DFT results

According to r²SCAN+rVV10, tetragonal (P42/nmc) HfO2 with Ce on 6.25% of the cation sites, with the dopants filling adjacent cation planes in turn, normal to the polar phase's b axis (stress-free, Hf30Ce2O64 cell) has a mean Ce charge state from Bader partitioning, positive for electron loss of 2.42 e, a mean Hf charge state from Bader partitioning, positive for electron loss of 2.74 e and a mean O charge state from Bader partitioning, positive for electron loss of -1.36 e.
At the r²SCAN+rVV10 level, tetragonal (P42/nmc) ZrO2 with Ce on 6.25% of the cation sites (clamped to the polar phase's (111) plane at +1% biaxial strain, in its own lowest orientation, one quasi-random Zr30Ce2O64 cell) shows a mean Ce charge state from Bader partitioning, positive for electron loss of 2.42 e, a mean Zr charge state from Bader partitioning, positive for electron loss of 2.69 e and a mean O charge state from Bader partitioning, positive for electron loss of -1.34 e.
At the r²SCAN+rVV10 level, Ce-doped polar orthorhombic ZrO2 (Pca2₁) with Ce on 12.5% of cation sites ((111) film, -2% epitaxial strain, one Zr28Ce4O64 SQS supercell) shows a mean Ce charge state from Bader partitioning, positive for electron loss of 2.41 e, a mean Zr charge state from Bader partitioning, positive for electron loss of 2.69 e and a mean O charge state from Bader partitioning, positive for electron loss of -1.33 e.
According to r²SCAN+rVV10, tetragonal (P42/nmc) Hf0.5Zr0.5O2 doped with 6.25 at.% Ce (cation basis) (in-plane lattice fixed to the polar phase's (111) plane at +1% biaxial strain, most stable orientation of this phase, one Hf15Zr15Ce2O64 special quasirandom structure) has a mean Ce charge state from Bader partitioning, positive for electron loss of 2.42 e, a mean Hf charge state from Bader partitioning, positive for electron loss of 2.74 e, a mean Zr charge state from Bader partitioning, positive for electron loss of 2.70 e and a mean O charge state from Bader partitioning, positive for electron loss of -1.35 e.